The band of the wag of SiH2 bonded to C and Cl (one mode per cell) at the reacting site after the step SiH2Cl2(g) → SiH2Cl* + Cl* (at the two atoms of one dimer (bare Si and bare C)) on otherwise H-covered Si(001)-2×1 (2.4 nm² cell) was studied in PBEsol (remark: not checked against measurements; the product may have lower forms), where its surface-normal component of the infrared intensity per cell equals 55 km/mol.